DFT results

tetragonal LiCd<sub>2</sub>InTe<sub>4</sub> (I-42m), point defect Si<sub>In</sub>, 1-in-4 replacement
functional: PBEsol+D3
remark: doubtful
total spin moment m<sub>s</sub> of the cell: 0.478 Bohr magnetons
largest on-site spin moment: 0.106 Bohr magnetons

rhombohedral Y<sub>2</sub>CoNiO<sub>6</sub> (R-3), point defect V<sub>Co</sub><sup>0</sup>, supercell of 40 atoms
functional: r2SCAN+rVV10
total spin moment m<sub>s</sub> of the cell: 7 Bohr magnetons
largest on-site spin moment: 1.521 Bohr magnetons

Mg2AlBiO6 (R3), neutral Mg vacancy (site 2 of 2), 40-atom cell
functional: r2SCAN
total spin moment m<sub>s</sub> of the cell: 2 Bohr magnetons
largest on-site spin moment: 0.376 Bohr magnetons

delafossite YCuO<sub>2</sub> (R-3m), point defect P<sub>O</sub>, 1-in-26 replacement
functional: r2SCAN+rVV10
total spin moment m<sub>s</sub> of the cell: 1 Bohr magnetons
largest on-site spin moment: 0.238 Bohr magnetons

tetragonal Cs<sub>2</sub>NbSeCl<sub>5</sub> (I4mm), point defect Br<sub>Se</sub>, 1-in-4 replacement
functional: LDA
total spin moment m<sub>s</sub> of the cell: 0.991 Bohr magnetons
largest on-site spin moment: 0.591 Bohr magnetons

orthorhombic YSc<sub>2</sub>InN<sub>4</sub> (Pmmm), point defect N<sub>i</sub><sup>0</sup>, supercell of 32 atoms
functional: PBEsol
total spin moment m<sub>s</sub> of the cell: 1 Bohr magnetons
largest on-site spin moment: 0.257 Bohr magnetons

elpasolite Cs<sub>2</sub>NaBiCl<sub>6</sub>, point defect Bi<sub>i</sub><sup>0</sup>, supercell of 30 atoms
functional: r2SCANh
remark: doubtful
total spin moment m<sub>s</sub> of the cell: 0.000 Bohr magnetons
largest on-site spin moment: 0.163 Bohr magnetons

La4NS3Cl3 (P63mc), Si substituting for N, 1 in 4
functional: LDA
total spin moment m<sub>s</sub> of the cell: 1 Bohr magnetons
largest on-site spin moment: 0.468 Bohr magnetons

tetragonal Mg<sub>2</sub>CoH<sub>5</sub> (P4/nmm), point defect Fe<sub>Co</sub>, 1-in-8 replacement
functional: r2SCAN
total spin moment m<sub>s</sub> of the cell: 1 Bohr magnetons
largest on-site spin moment: 0.508 Bohr magnetons

In7GaTe2Se6 (P3m1), neutral In vacancy (site 6 of 7), 48-atom cell
functional: rVV10
remark: doubtful
total spin moment m<sub>s</sub> of the cell: 0.333 Bohr magnetons
largest on-site spin moment: 0.025 Bohr magnetons

triclinic MgP<sub>2</sub>H<sub>10</sub>O<sub>10</sub> (P-1), point defect Te<sub>P</sub>, 1-in-4 replacement
functional: optB88-vdW
total spin moment m<sub>s</sub> of the cell: 1 Bohr magnetons
largest on-site spin moment: 0.184 Bohr magnetons

orthorhombic InAsO<sub>4</sub> (Cmcm), point defect V<sub>In</sub><sup>0</sup>, supercell of 36 atoms
functional: r2SCAN
remark: doubtful
total spin moment m<sub>s</sub> of the cell: 1 Bohr magnetons

KPO2H2 (C2/c), neutral H vacancy, 24-atom cell
functional: BLYP
total spin moment m<sub>s</sub> of the cell: 1 Bohr magnetons
largest on-site spin moment: 0.506 Bohr magnetons

chalcopyrite ZnGeP<sub>2</sub> (I-42d), point defect Ni<sub>Zn</sub>, 1-in-8 replacement
functional: HSE06
remark: doubtful
total spin moment m<sub>s</sub> of the cell: 0.250 Bohr magnetons
largest on-site spin moment: 0.265 Bohr magnetons

orthorhombic CuSiO<sub>3</sub> (Pmma), point defect Sc<sub>Cu</sub>, Sc doping level: 25%
functional: mBEEF
remark: not the ground state; doubtful: the moment doesn't fit the electron count, so bands are partly filled on this k-mesh
total spin moment m<sub>s</sub> of the cell: 1.278 Bohr magnetons
largest on-site spin moment: 0.679 Bohr magnetons

tetragonal Mn<sub>3</sub>B<sub>2</sub> (P4/mbm), point defect V<sub>B</sub><sup>0</sup>, supercell of 40 atoms
functional: r2SCAN
remark: doubtful
total spin moment m<sub>s</sub> of the cell: 43.99 Bohr magnetons

cubic MnFeSi<sub>2</sub> (Fm-3m), point defect In<sub>Si</sub>, 1-in-16 replacement
functional: r2SCAN
remark: doubtful
total spin moment m<sub>s</sub> of the cell: 5.054 Bohr magnetons
largest on-site spin moment: 0.865 Bohr magnetons

Ga3AlN4 (R3m), neutral Ga vacancy (site 2 of 3), 32-atom cell
functional: LDA
remark: doubtful: the moment doesn't fit the electron count, so bands are partly filled on this k-mesh
total spin moment m<sub>s</sub> of the cell: 1.901 Bohr magnetons
largest on-site spin moment: 0.246 Bohr magnetons

barytocalcite CaBaC₂O₆, P(O) (site 4 of 4), 1 in every 24 substituted
functional: TASK
total spin moment m<sub>s</sub> of the cell: 1.018 Bohr magnetons
largest on-site spin moment: 0.395 Bohr magnetons

In6Te2Se3S (P3m1), Pb substituting for In (site 6 of 6), 1 in 18
functional: rev-vdW-DF2
remark: doubtful
total spin moment m<sub>s</sub> of the cell: 0.232 Bohr magnetons
largest on-site spin moment: 0.034 Bohr magnetons

rhombohedral CrAlF<sub>6</sub> (R-3), point defect Hg<sub>Al</sub>, 1-in-4 replacement
functional: r2SCAN
total spin moment m<sub>s</sub> of the cell: 11 Bohr magnetons
largest on-site spin moment: 2.542 Bohr magnetons

Co3PdN (Pm-3m), neutral Co-on-Pd antisite, 35-atom cell
functional: HSE06
remark: doubtful: the cells may be in different spin or electronic states, so their differences needn't come from the stated change
total spin moment m<sub>s</sub> of the cell: 42.89 Bohr magnetons
largest on-site spin moment: 2.099 Bohr magnetons

Gd3InO6 (R-3), Pb substituting for In (site 2 of 2), 1 in 4
functional: PBEsol
total spin moment m<sub>s</sub> of the cell: 83 Bohr magnetons
largest on-site spin moment: 6.843 Bohr magnetons

wolframite-type GaTaO<sub>4</sub> (P2/c), point defect Na<sub>Ta</sub>, 1-in-8 replacement
functional: r2SCAN+rVV10
total spin moment m<sub>s</sub> of the cell: 4 Bohr magnetons
largest on-site spin moment: 0.760 Bohr magnetons

Rh2O3(II)-type Al<sub>2</sub>O<sub>3</sub>, point defect Er<sub>Al</sub>, 1-in-16 replacement
functional: PBEsol
total spin moment m<sub>s</sub> of the cell: 3 Bohr magnetons
largest on-site spin moment: 2.859 Bohr magnetons

monoclinic Ca<sub>4</sub>Ti<sub>4</sub>O<sub>11</sub> (Pm), point defect V<sub>Ti</sub><sup>0</sup> (5-fold site), supercell of 38 atoms
functional: r2SCAN
total spin moment m<sub>s</sub> of the cell: 0.000 Bohr magnetons
largest on-site spin moment: 0.000 Bohr magnetons

tetragonal Cd<sub>4</sub>AsSe<sub>2</sub>I (I-42m), point defect V<sub>I</sub><sup>0</sup>, supercell of 32 atoms
functional: MS0
remark: doubtful
total spin moment m<sub>s</sub> of the cell: 0.112 Bohr magnetons
largest on-site spin moment: 0.005 Bohr magnetons

monoclinic Cu<sub>2</sub>ZnSiSe<sub>3</sub>Te (Cm), point defect Cu<sub>Te</sub><sup>0</sup>, supercell of 32 atoms
functional: PBEsol
remark: doubtful
total spin moment m<sub>s</sub> of the cell: 0.328 Bohr magnetons
largest on-site spin moment: 0.038 Bohr magnetons

cubic Rb<sub>2</sub>MgMnF<sub>6</sub> (Fm-3m), point defect Ca<sub>Mg</sub>, 1-in-4 replacement
functional: mBEEF
total spin moment m<sub>s</sub> of the cell: 20 Bohr magnetons
largest on-site spin moment: 4.653 Bohr magnetons

wurtzite AlN (P6<sub>3</sub>mc), point defect Ir<sub>Al</sub>, 1-in-24 replacement
functional: PBEsol+SOC
total spin moment m<sub>s</sub> of the cell: 1.962 Bohr magnetons
max. abs. orbital moment on a single atom: 0.263 Bohr magnetons

orthorhombic InGa<sub>3</sub>P<sub>2</sub>As<sub>2</sub> (Amm2), point defect Sn<sub>As</sub>, 1-in-8 replacement
functional: HSE06
remark: doubtful
total spin moment m<sub>s</sub> of the cell: 0.000 Bohr magnetons
largest on-site spin moment: 0.000 Bohr magnetons

monoclinic ScIn<sub>2</sub>N<sub>3</sub> (Cc), point defect Mg<sub>In</sub> (site 2 of 2), 1-in-12 replacement
functional: HISS
remark: doubtful
total spin moment m<sub>s</sub> of the cell: 1 Bohr magnetons